Task: estimate the r2SCAN meta-GGA result for K4IrO4 (space group C2/m, #12).
Answer: maximum spin moment within an atomic sphere 1.17 μB